DFT results

Calculations on an additional lithium atom in an a-C:H matrix with 36 atomic percent hydrogen (E_F = E_CBM − E_g/2) with PBEsol on r²SCAN geometries (remark: not checked against measurements; the glass is a bond-switching model; no lower charge was tried; charge or spin leaves the guest in some cells) yield a thermodynamically stable charge state of 0.00 e.
With RPBE//rev-vdW-DF2, we obtain for the reaction Ru(EtCp)2* + O* → Ru(cyclo[C(CH2CH3)CCHCHCH])(EtCp)* + OH* on Ru(10-15) an E_TS − E_IS, with the reactants adsorbed separately as the initial state of 1.22 eV.
With transition-state theory on optB88-vdW//r²SCAN+rVV10, we obtain for the reaction MoCl5 → MoCl4* + Cl* at a full inhibitor layer of acetylacetone (enol) (bound by Hacac → C5H7O2* + H*; 2.6 per nm²), less one molecule per cell, on clean (001) surface of C54-TiSi₂ (1.57 nm² supercell, gas pressure 10 Pa) (remark: not checked against measurements; from a constrained structure, not a true saddle; other bonds change too; the inhibitors move aside, over an unknown barrier; the slab has a lower form; with estimated vibrations) a log10 of the backward rate constant (s⁻¹) at 400 °C of 6.6.
Calculations on Pt4 cluster on Cu(111) (lowest-energy geometry found, no chemical reaction with the support) with PBEsol (remark: the same calculation in r2SCAN+rVV10 missed its lab check; a larger cell may hold a lower, longer shape) yield an average adatom–adatom binding energy per atom of the cluster, isolated-adatom reference (positive = attractive) of 0.53 eV, an energy cost of splitting off one atom as an isolated adatom of 0.65 eV, an energy per atom relative to the bulk metal of 0.97 eV and an E_2 + E_2 − E_N (adsorbed clusters, N the total number of atoms) of 1.02 eV.
With r2SCAN, we obtain for a tungsten substitutional on tin in rutile SnO₂ (space group P4₂/mnm) (in the q = +2 charge state) a minimum principal value of the onsite force-constant tensor Φ_ii of the tungsten atom of 27.5 eV/Å², an intermediate principal value of the onsite force-constant tensor Φ_ii of the tungsten atom of 31.9 eV/Å² and an on-site force constant of W along the stiffest direction of 42.6 eV/Å².
Calculations on YRh₂ (space group Fd3̄m) (after r2SCAN structural relaxation) with HSE06 + Boltzmann transport with a constant relaxation time (remark: the same calculation in r2SCAN missed its lab check on Hall coefficients for a constant mean free path) yield an initial slope dρ_H/dB of the ordinary Hall resistivity at 295 K (negative if electron-like) of -0.379 ×10⁻¹⁰ m³/C.
Calculations on Pd (space group Fm3̄m) with PBEsol yield a cohesive energy E_c of 4.44 eV per atom. Experiment gives it a cohesive energy of 3.89 eV per atom (tabulated as surface binding energy, taken equal to cohesive energy).
Calculations on the reaction Ta((CH3)3CNH)(NH2)* → Ta((CH3)3CN)(NH2)* + H* on N-terminated ε-TaN(10-11) with rev-vdW-DF2 (remark: this method puts whole depositions too far uphill) yield a reaction energy relative to isolated adsorbed species, without coadsorbate interactions of -1.09 eV.
Calculations on polar orthorhombic (Pca21) ZrO2 with Gd on 12.5% of the cation sites, Si on 6.25% of the cation sites and compensating vacancies on 3.12% of the O sites (stress-free, one quasi-random Zr26Gd4Si2O62 cell, single domain, axis 1 the long one and 3 along the polarization as counted from fluorite) with LDA (remark: not checked against measurements; the polar phase is strongly distorted) yield an elastic stiffness constant C11 of 325 GPa, an elastic stiffness constant C22 of 368 GPa, an elastic stiffness constant C33 of 345 GPa, an elastic stiffness constant C23 of 124 GPa, an elastic stiffness constant C13 of 113 GPa and an elastic stiffness constant C12 of 132 GPa.
Calculations on an isolated system of two neutral manganese atoms (most stable electronic state found, E = 0 for the dissociated atoms) with scalar-relativistic LDA (remark: not checked against measurements) yield a pair potential V(r) at r = 1.8 Å of -0.731 eV, a pair potential V(r) at r = 2 Å of -0.727 eV, a pair potential V(r) at r = 2.2 Å of -0.769 eV and a pair potential V(r) at r = 2.4 Å of -1.067 eV.
Calculations on V_O near the Al₂O₃/4H-SiC(0001) interface (Al₂O₃/4H-SiC interface #2 (C-face, (0001̄)), 1.8 Å on the amorphous Al₂O₃ side, bonded to 3 Al) with HISS (remark: one site in one model; includes a wider rearrangement of the stack; not converged with the cell's size; a lower structure may be missing; the same calculation in HSE06 missed its lab check) yield an effective U for charge state +1 of 0.47 eV.
Calculations on gaseous AlH3(OMe2) (name: (dimethyl ether)trihydridoaluminium) with binary-encounter-Bethe (BEB) theory on Hartree-Fock orbitals with an ωB97M-V threshold (remark: not checked against measurements) yield a maximum total EI cross section of 11.4 Å² and an electron impact energy at maximum σ_ion of 70 eV.